At the DFT-r2SCAN level, an O atom (bonded to 1 In, 2 Ga and 1 Zn; to 1 In, 1 Ga and 1 Zn without the defect; 3.46 Å from the defect) at an O vacancy (charge +2; the missing O was bonded to 1 In, 1 Ga and 2 Zn; nearest metals Zn at 1.8 Å, Zn at 1.8 Å, Ga at 2.7 Å, In at 3.0 Å and Zn at 3.0 Å) in amorphous InGaZnO4 quenched at 3 K/ps (remark: such values missed their lab check; a learned potential made the glass; includes a lasting rearrangement of the glass) shows a ¹⁷O quadrupole coupling constant (C_Q) of -1.90 MHz and an electric field gradient asymmetry parameter of 0.50.
At the non-spin-polarized r²SCAN+rVV10//rev-vdW-DF2 level, HCN* decomposition to CH* + N* on PtSi(011) (remark: the same calculation in rev-vdW-DF2 missed its lab check; these minima needn't be the lowest) shows a forward energy barrier measured from the nearest reactant-side minimum along the reaction path of 0.677 eV and a reverse E_a from the product-side minimum next to the TS of 1.106 eV.
At the CCSD(T)//ωB97X-D3(BJ) level, H + In(CH3)3 → H2 + In(CH2)(CH3)2 (abstraction, gas phase) shows a reaction enthalpy ΔH_r (298 K) of -17.5 kJ/mol.
At the r²SCAN+rVV10 level, a Hf atom (bonded to 4 Br, and to 2 O of the surface) of intact adsorbed HfBr4 on amorphous HfO2 surface at a coverage of 6.7 OH per nm² (areal coverage of 0.84 per square nanometer) (remark: one small patch, and a learned potential made the glass) shows a smallest bond length d(Hf–Br) of 2.52 angstrom, a longest Hf–Br bond length of 2.66 angstrom, a length of the shortest bond from hafnium to surface oxygen of 2.13 angstrom, a length of the longest bond from hafnium to surface oxygen of 2.14 angstrom and a vertical distance above the highest heavy atom of the adsorbate-free surface of 0.5 angstrom.
At the DFT-r2SCAN level, an O atom (bonded to 2 In and 1 Ga; 3.69 Å from the defect) at an O vacancy (charge +2; the missing O was bonded to 1 In and 3 Ga; nearest metals In at 2.0 Å, Ga at 2.2 Å, Ga at 2.4 Å, Ga at 2.8 Å and Ga at 3.3 Å) in a-In-Ga-O (cation ratio In:Ga = 1:5) (remark: not checked against measurements; a learned potential made the glass; includes a lasting rearrangement of the glass; without the cell's charged background, about 0.2 eV higher per unit of positive charge; with the core hole its sign may differ) shows an O 1s binding energy shift without final-state effects, relative to the O average in the defect-free film of -0.23 eV and an initial-state chemical shift of the O 1s XPS binding energy from the same atom's defect-free value of 0.11 eV.
According to DFT (LDA), a perovskite SrTiO3 supercell of 8 formula units with 1 Ti replaced by W and 1 Sr removed (lowest arrangement found, stress-free, space group R3, pseudocubic axes a ≤ b ≤ c, single domain at 0 K and fixed strain) (remark: the same calculation in r2SCAN+rVV10 missed its lab check; the cell is polar, so this may be a frozen ferroelectric's response; omits the quantum motion that keeps real SrTiO3 non-polar) has a Tr(ε_static)/3 of 114, a total (electronic + ionic) dielectric constant along a of 114, a static permittivity ε_b of 114 and a static permittivity ε_c of 114.
According to PBEsol + a Boltzmann size-effect model, rock salt tantalum monocarbide in No. 225 (single-crystalline, specularity parameter p = 0, average over crystal orientations) (remark: not checked against measurements; its bulk resistivity comes from a calculation that missed its lab check; the phonons aren't converged) has a ρ_film (5 nm, 295 K) of 22.3 μΩ·cm, a ρ_film (10 nm, 295 K) of 18.6 μΩ·cm, a ρ_film (20 nm, 295 K) of 16.8 μΩ·cm and a ρ_film (50 nm, 295 K) of 15.9 μΩ·cm.
According to CCSD(T)//ωB97X-D3(BJ), the gas-phase dissociative electron attachment e⁻ + TiF(NMe2) → TiF⁻ + NMe2 (remark: not checked against measurements) has a thermochemical onset at 0 K of 2.71 eV.
According to DFT-r2SCAN, an O atom (bonded to 1 In and 2 Ga; 3.13 Å from the defect) at an O vacancy holding one H (charge +1; as H on metal; the missing O was bonded to 1 In and 2 Ga; nearest metals Zn at 2.0 Å, In at 2.3 Å, Ga at 2.7 Å, Ga at 3.1 Å and Ga at 3.4 Å) in amorphous mixed oxide of indium, gallium and zinc in the atomic proportions 1:4:1 (remark: not checked against measurements; a learned potential made the glass; includes a lasting rearrangement of the glass; without the cell's charged background, about 0.2 eV higher per unit of positive charge; with the core hole its sign may differ) has an O 1s binding energy shift without final-state effects, relative to the O average in the defect-free film of -0.12 eV and an initial-state chemical shift of the O 1s XPS binding energy from the same atom's defect-free value of -0.38 eV.
According to RPBE//rev-vdW-DF2, CH2CC adsorbed on the Rh(211) surface (remark: the same calculation in rev-vdW-DF2 missed its lab check) has a formation energy (reference species: CH4(g), H2(g)) of 3.59 eV.
According to DD-PBE0 on HSE06 geometries, zirconium-site aluminum in ordered Hf0.5Zr0.5O2 in No. 7 (ferroelectric orthorhombic phase with alternating (001) planes of Hf and Zr, q = 0, S = 1/2, near-C1 symmetry) (remark: a lower, rearranged state exists) has a total aluminum spin population of -0.01 electrons, a total hafnium spin population of -0.01 electrons, a total oxygen spin population of 1.03 electrons and a total zirconium spin population of -0.01 electrons.
At the r²SCAN + Boltzmann transport with a constant relaxation time level, AlGeNa in No. 129 (structure optimized with r2SCAN) (remark: this method missed its lab check on Hall coefficients for a constant mean free path; so anisotropic that a polycrystal's value can lie far from the mean) shows an ordinary Hall coefficient for B ∥ a and ω_cτ ≪ 1 at 295 K (R_H < 0 for electrons) of 135 ×10⁻¹⁰ m³/C, a normal Hall coefficient at 295 K in a weak magnetic field parallel to c (negative for n-type conduction) of -55.2 ×10⁻¹⁰ m³/C and an ordinary Hall effect (OHE) coefficient averaged over orientations at 295 K (weak field, negative for electrons) of 71.4 ×10⁻¹⁰ m³/C.
According to DFT-r2SCAN, LiRh3 in No. 44 (r2SCAN-relaxed structure, a < c < b) has a G/A (ballistic) across (111) of 1.31 ×10¹⁵ S/m².
At the PBEsol + Landauer transport level, Ag solute at the (10-12)[1-210] STGB in hcp Ru (substitutional (Ru replaced), solute loading 1.46 atoms per nm²) (remark: the same calculation in r2SCAN missed its lab check on pure metals' clean boundaries; may not be converged) shows a ΔRA relative to the clean boundary of 0.007 fΩ m², a Sharvin-corrected specific resistance of 0.551 fΩ m², a mean electron reflection probability of 48.9 % and a specific Landauer conductance (per unit area) of 0.8864 ×10¹⁵ S/m².
According to r²SCAN+rVV10, perovskite-structured SrTiO3 ((001) film at +0.5% biaxial strain, space group Ima2) (remark: not checked against measurements; its symmetry isn't settled) has a ΔE_strain relative to the unstrained structure of 1.9 meV per formula unit and an average biaxial stress (+ tensile, − compressive) of 1.2 GPa.
At the r²SCAN+rVV10 level, a surface Al atom (bonded to 9 Al, and to Si of the adsorbate; 0.2 Å above the adsorbate-free surface's top heavy atom) beside reacted SiCl4 (split into Cl3Si (on Al) and Cl (on Al)) on uncovered (111) face of aluminum (areal coverage of 0.91 per square nanometer) (remark: other products may be lower) shows a d_min(Al–Al) of 2.83 angstrom, a longest Al-Al bond distance of 2.95 angstrom and a length of the Al-Si bond to the adsorbed species of 2.49 angstrom.
According to RPBE on rescaled rev-vdW-DF2 geometries, outward diffusion of F at the Al/Rh-terminated RhAl(110) surface (1.3 F atoms/nm², from its most stable site 2.15 to 4.3 Å deep to that on the surface) (remark: not checked against measurements) has an effective barrier for the overall process, ZPE not included of 0.32 eV.
According to DFT (LDA), the AbA BaB AbA BaB AbA stacking polytype of 5-layer WS2 (sites labeled bottom to top, uppercase for anions and lowercase for cations) (remark: not checked against measurements) has an avg. ESP at layer 2 atoms minus avg. ESP at layer 1 atoms (bottom-up numbering) of 11.8 mV, an avg. ESP at layer 3 atoms minus avg. ESP at layer 2 atoms (bottom-up numbering) of -0.1 mV, an avg. ESP at layer 4 atoms minus avg. ESP at layer 3 atoms (bottom-up numbering) of 0.1 mV and an avg. ESP at layer 5 atoms minus avg. ESP at layer 4 atoms (bottom-up numbering) of -11.8 mV.
According to transition-state theory on rev-vdW-DF2//r²SCAN+rVV10, the reaction HfCl4 → HfCl3* + Cl* at a full inhibitor layer of (dimethylamino)trimethylsilane (bound by SiMe3(NMe2) → SiC5H14N* + ½ H2; 1.8 per nm²), less one molecule per cell, on clean (111) facet of Pt (1.67 nm² surface unit cell, gas-phase pressure of 10 Pa) (remark: not checked against measurements; an unconfirmed saddle; the product can fall back, so it assumes a further step that takes 1 s; with estimated vibrations) has a lg(r_net / s⁻¹) per site, competing pathways excluded, T = 150 °C of -2.5, a lg(r_net / s⁻¹) per site, competing pathways excluded, T = 250 °C of -1.8 and a lg(r_net / s⁻¹) per site, competing pathways excluded, T = 350 °C of -1.4.
According to rev-vdW-DF2, SiI3OC(CH3)(CHC(CH3)(O)) adsorbed on Ru/Si-terminated CsCl-type RuSi(110) (remark: a lower, chelated state may have been missed) has an adsorption zero-point energy difference, adsorbed minus free state of -0.02 eV, a q_ads (Bader) of -0.87 e, a work function change upon adsorption at one adsorbate per 1.7 nm² of -0.80 eV and a top harmonic vibrational frequency of the adsorbed species of 3053 cm⁻¹.
According to scalar-relativistic r²SCAN, an isolated pair of neutral Cr and Ru atoms (lowest electronic state found, classical scattering by the repulsive part of the potential, Cr striking Ru at rest, by laboratory energy) (remark: not checked against measurements) has a S_n at 151 eV of 243 eV Å², a S_n at 454 eV of 477 eV Å², a S_n at 1514 eV of 918 eV Å² and a S_n at 4543 eV of 1440 eV Å².
According to r²SCAN+rVV10//rev-vdW-DF2, adsorbed BOCH(CH2N(CH3)2)(CH3) on the (111) surface of nickel (remark: the same calculation in rev-vdW-DF2 missed its lab check) has an E_f vs. BH3(g), H2O(g), CH4(g), NH3(g) and H2(g) of 1.64 eV.
According to r²SCAN+rVV10, m-Hf0.5Zr0.5O2 (space group P21/c) with substitutional Ga at 3.12% and Sc at 3.12% of cation sites plus charge-compensating vacancies at 1.56% of O sites (zero stress, one Hf15Zr15GaScO63 special quasirandom structure (SQS)) has an effective coordination number of gallium of 5.2, a mean bond length around Ga of 1.991 angstrom, an effective coordination number of hafnium of 6.7, a mean bond length around Hf of 2.124 angstrom, an effective coordination number of zirconium of 6.6 and a mean bond length around Zr of 2.136 angstrom.
According to PBEsol + Landauer transport, Sc at the [1-10]-tilt Σ3 (111) symmetric grain boundary in bcc Mo (substitutional (Mo replaced), solute loading 2.91 atoms per nm²) (remark: the same calculation in r2SCAN missed its lab check on pure metals' clean boundaries; may not be converged) has a ΔRA relative to the clean boundary of 0.069 fΩ m², a Sharvin-corrected specific resistance of 0.841 fΩ m², a mean electron reflection probability of 51.3 % and a specific Landauer conductance (per unit area) of 0.6096 ×10¹⁵ S/m².
According to RPBE on r²SCAN+rVV10 geometries, one titanium atom on an unsupported, defect-free monolayer of InSe (remark: the same calculation in r2SCAN+rVV10 missed its lab check; the highest hop lies on one face, not in the crossing) has a ΔE_TS for atom permeation, referenced to the gas-phase atom of -1.42 eV.
According to scalar-relativistic r²SCAN, an isolated neutral Ag–Au atom pair (lowest-lying electronic state obtained) has an excitation energy from the lowest to the next electron configuration found at 1.3 Å of 0.57 eV.
According to harmonic transition-state theory on optB88-vdW//rev-vdW-DF2, cyclo[CH(SiCl3)CHCHCHCH]* → C5H5* + SiCl3* on the Si-terminated IrSi(011) surface (b < a < c) (remark: the same calculation in rev-vdW-DF2 missed its lab check on barriers) has a log10 of the forward rate coefficient in s⁻¹ at 200 °C of -0.9, a log10 of the forward rate coefficient in s⁻¹ at 300 °C of 1.8, a log10 of the forward rate coefficient in s⁻¹ at 400 °C of 3.8, a log10 of the reverse rate constant in s⁻¹ at 300 °C, per site at unit coverages of -4.5 and a log₁₀ of the surface reaction probability per collision from the gas phase at 300 °C of -3.0.
At the DFT-PBEsol level, BaAu in Pnma (r2SCAN structure, axes b < c < a) shows a G/A (ballistic) across (111) of 0.305 ×10¹⁵ S/m².
According to r²SCAN with HSE06 band edges, Er on Si's site in 4H-SiC in P63mc (on the 2a site with 4 C neighbours at a mean 1.88 Å, with chemical potentials relative to the elements of 0 eV for Er and 0 eV for Si) (remark: not converged with the cell's size; the guest's 4f shell is frozen; not checked against measurements) has an E_f(q = +1, E_F = E_VBM) of 3.39 eV, an E_f(q = 0, E_F = E_VBM) of 3.88 eV, an E_f(q = -1, E_F = E_VBM) of 4.79 eV and a ΔH_f (E_F = E_VBM + E_g/2) of 3.22 eV.
At the r²SCAN-D4//ωB97X-D3(BJ) level, the gas-phase dissociative electron attachment e⁻ + MgBr(OH) → Mg(OH)⁻ + Br (remark: not checked against measurements) shows a thermochemical onset at 0 K of 3.15 eV.
According to PBE0-D3(BJ)/SMD//B3LYP-D4 with no outer waters and a literature proton hydration energy, the deprotonation of [Co(C4H4O6)(H2O)3] to [Co(C4H3O6)(H2O)3]⁻ and H⁺ in aqueous solution (ligand, in any protonation state: L-tartrate) (remark: the same calculation in ωB97M-V/SMD missed its lab check; the method's mean absolute error on like measurements is 4.1 log units) has a pKa (25 °C) of 13.2.
At the CCSD(T)//ωB97X-D3(BJ) level, the gas-phase dissociative ionization e⁻ + Sn(OtBu) → Sn⁺ + OtBu + 2 e⁻ (remark: not checked against measurements) shows a thermochemical onset at 0 K of 10.44 eV.